First-principles data

When I6Li2Pd (space group P-31m) is calculated with r²SCAN+rVV10, the mean Bader charge on lithium atoms is 0.90 e, the mean Bader charge on palladium atoms is 0.32 e and the mean Bader charge on iodine atoms is -0.35 e.
When Hf$_{6}$RuGa$_{2}$ (space group P$\bar{6}$2m, hexagonal) is calculated with r²SCAN, the mean Bader charge on hafnium atoms is 0.93 e, the mean Bader charge on ruthenium atoms is -2.37 e and the mean Bader charge on gallium atoms is -1.60 e.
When KCuCrSe$_{3}$ (space group P2$_{1}$/m, monoclinic) is calculated with r²SCAN, the mean Bader charge on potassium atoms is 0.82 e, the mean Bader charge on copper atoms is 0.41 e, the mean Bader charge on chromium atoms is 1.26 e and the mean Bader charge on selenium atoms is -0.83 e.
When Sc$_{6}$Cu$_{2}$Ag (space group Immm, orthorhombic) is calculated with r²SCAN, the mean Bader charge on scandium atoms is 1.11 e, the mean Bader charge on copper atoms is -2.01 e and the mean Bader charge on silver atoms is -2.65 e.
We ran r²SCAN on Ca$_{2}$RhAgC (space group P4/mmm, tetragonal) and found that its mean Bader charge on calcium atoms is 1.40 e, its mean Bader charge on rhodium atoms is -0.54 e, its mean Bader charge on silver atoms is -0.98 e and its mean Bader charge on carbon atoms is -1.30 e.
When ScMn$_{3}$Si$_{2}$ (space group P6/mmm, hexagonal) is calculated with r²SCAN, the mean Bader charge on scandium atoms is 1.61 e, the mean Bader charge on manganese atoms is 0.02 e and the mean Bader charge on silicon atoms is -0.83 e.
We ran r²SCAN on Mo$_{3}$Mn$_{3}$B$_{4}$ (space group Amm2, orthorhombic) and found that its mean Bader charge on molybdenum atoms is 0.71 e, its mean Bader charge on manganese atoms is 0.50 e and its mean Bader charge on boron atoms is -0.91 e.
We ran r²SCAN on purple plague (AuAl$_{2}$) (space group Fm$\bar{3}$m, cubic) and found that its mean Bader charge on gold atoms is -3.72 e and its mean Bader charge on aluminum atoms is 1.86 e.
When Ag$_{3}$PSe$_{4}$ (space group P$\bar{4}$3n, cubic) is calculated with r²SCAN, the mean Bader charge on silver atoms is 0.37 e, the mean Bader charge on phosphorus atoms is 0.50 e and the mean Bader charge on selenium atoms is -0.41 e.
We ran r²SCAN+rVV10 on ordered Sr$_{2.5}$Ca$_{0.5}$As$_{2}$ (space group Immm, orthorhombic) and found that its mean Bader charge on strontium atoms is 1.38 e, its mean Bader charge on calcium atoms is 1.46 e and its mean Bader charge on arsenic atoms is -2.09 e.
When MgPd15Sb4 (space group P4/mmm) is calculated with r²SCAN, the mean Bader charge on magnesium atoms is 1.60 e, the mean Bader charge on palladium atoms is -0.28 e and the mean Bader charge on antimony atoms is 0.65 e.
We ran r²SCAN on Sr5Ag2Sn (space group I4/mcm) and found that its mean Bader charge on strontium atoms is 1.21 e, its mean Bader charge on silver atoms is -1.70 e and its mean Bader charge on tin atoms is -2.65 e.
When SeI2Br6 (space group C2/c) is calculated with r²SCAN+rVV10, the mean Bader charge on selenium atoms is 0.74 e, the mean Bader charge on iodine atoms is 0.28 e and the mean Bader charge on bromine atoms is -0.22 e.
When Rb$_{2}$Pb(SeO$_{3}$)$_{2}$ (space group R$\bar{3}$m, rhombohedral) is calculated with r²SCAN, the mean Bader charge on rubidium atoms is 0.88 e, the mean Bader charge on lead atoms is 1.43 e, the mean Bader charge on selenium atoms is 1.94 e and the mean Bader charge on oxygen atoms is -1.18 e.
We ran r²SCAN on Rh$_{2}$Pt$_{5}$ (space group C2/m, monoclinic) and found that its mean Bader charge on rhodium atoms is 0.27 e and its mean Bader charge on platinum atoms is -0.11 e.
When Sr$_{2}$Nb$_{2}$O$_{5}$N (space group P4/mmm, tetragonal) is calculated with r²SCAN, the mean Bader charge on strontium atoms is 1.62 e, the mean Bader charge on niobium atoms is 2.60 e, the mean Bader charge on oxygen atoms is -1.36 e and the mean Bader charge on nitrogen atoms is -1.65 e.